DFT results

HSE06 run on Cs2MnBr6 in Fm-3m, (110) surface, 11.2 Å film finished: VBM depth below vacuum = 7.03 eV
PBEsol run on monoclinic Cs₂In₂As₂O in No. 12, (010) surface, 10.8 Å film finished: calculated minimum direct band gap = 0.872 eV
PBEsol run on hexagonal URhIn in No. 189, (10-10) surface, 12.3 Å film finished: magnetization M = 0.72 Bohr magnetons per atom
LDA run on monoclinic In₆Ga₂As₅Sb₃ in No. 8, V_Sb⁰ center (site 1 of 3), 32-atom cell (remark: doubtful) finished: total spin magnetic moment of the cell = 0.316 μ_B, maximum local spin moment = 0.094 μ_B
HSE06+D3(BJ) run on TiGeTe4 in Cmc21, sheet, 2 layers finished: electron affinity χ = 3.93 eV
HSE03 run on tetragonal CaAuCuGe₂ in No. 119, (100) surface, 4.2 Å film (remark: doubtful: it includes the strain energy of another functional's geometry) finished: surface energy γ = 0.85 J/m2
r2SCAN run on MgAgBi, (110)-oriented slab, about 12 Å thick, with Cu for the outermost Ag finished: vacuum work function = 4.09 eV
HSE12s run on tetragonal CuGa₂AsTe₂ in No. 119, (100) surface, 4.2 Å film finished: VBM depth below vacuum = 4.70 eV
HISS run on hexagonal Ta₂Mn₃Si in No. 194 finished: calculated VBM–CBM gap = 0.00 eV
HSE06 run on orthorhombic Mg₂Ir₂Al in No. 71 finished: DOS within ~0.2 eV of EF = 0.238 states/eV per atom
r2SCAN run on monoclinic TaW₃SSe₇ in No. 6, Seᵢ⁰ center, 24-atom cell, from the pure elements (remark: doubtful: it includes the strain energy of another functional's geometry) finished: formation enthalpy = 3.16 eV
r2SCAN run on tetragonal TiNb₂Ge₂ in No. 127, V_Nb⁰ center, 30-atom cell finished: average outward movement of the atoms coordinating the defect site = -0.128 Å, maximum host-atom displacement Δr_max = 0.217 Å
HSEsol run on Ra2LaOsO6 in Fm-3m, (110) surface, 6.1 Å film (remark: not the ground state) finished: maximum local spin moment = 1.444 μ_B
PBEsol+DMFT run on triclinic MoFe₄ in No. 2 finished: long-time d-shell moment in the paramagnet (maximum over sites) = 1.687 μ_B, max. d-shell μ_inst = 2.304 μ_B
r2SCAN run on MgZnO2 in Pmc21, P substituting for O (next to 3 Mg and 1 Zn), 1 in 16 finished: a-axis length = 3.251 Å, cell length b = 11.61 Å, c = 5.231 Å, doped-site bond distance d_avg, averaged over the 4 nearest neighbours = 2.367 Å, volume change per atom = 4.419 %
LDA run on triclinic CuAgHgSnS₂Se₂ in No. 1 (remark: doubtful: it includes the strain energy of another functional's geometry) finished: ΔH_mix relative to Cu₂HgSnS₂Se₂ (P1) and Ag₂HgSnS₂Se₂ (P1) = -0.056 meV atom⁻¹
HSE06 run on K2MoO3S in C2/m, neutral S vacancy, 28-atom cell finished: calculated widest band gap in the vicinity of the Fermi level = 2.230 eV, calculated ε(lowest unoccupied) − ε(highest occupied) = 2.230 eV
PET-MAD-S 1.6 (machine-learned potential) run on Hf4NbC2N3 in Cm finished: G_Hill = 144.2 GPa, aggregate Young's modulus Y (VRH) = 353.1 GPa, Hill-averaged Poisson ratio = 0.225, polycrystalline longitudinal sound velocity = 5.752 km s⁻¹, transverse elastic wave velocity in the polycrystal = 3.427 km s⁻¹, elastic Debye temperature θD = 496.0 K
PBEsol run on cubic MnCo₂Al in No. 225, (110) surface, 8.0 Å film finished: nearest-neighbor distance averaged over all atoms = 2.389 Å, film thickness measured between the outermost atomic centers = 6.173 Å, shortest interatomic contact = 2.341 Å
TM run on monoclinic Ba₃Ag₂Au₂In₂ in No. 8 (remark: doubtful: it includes the strain energy of another functional's geometry) finished: ΔH_mix relative to Ba₃Au₄In₂ (C2/m) and Ba₃Ag₄In₂ (C2/m) = -4.763 meV atom⁻¹
OFR2 run on orthorhombic TiRu₃Al₂ in No. 65, (010) surface, 12.7 Å film (remark: doubtful: it includes the strain energy of another functional's geometry) finished: surface energy γ = 2.34 J/m2
LDA run on trigonal TiMoSi in No. 157, Nb_Ti center, 1 in 9 finished: DOS within ~0.4 eV of EF = 0.820 states/eV per atom
HSE06 run on Zn2HfO4 in Imma, Cd substituting for Zn (4-fold site), 1 in 8 finished: calculated widest band gap in the vicinity of the Fermi level = 3.737 eV, calculated ε(lowest unoccupied) − ε(highest occupied) = 3.737 eV
HISS run on trigonal YRhZn in No. 157, Rh_Y⁰ center, 27-atom cell finished: DOS within ~0.4 eV of EF = 0.343 states/eV per atom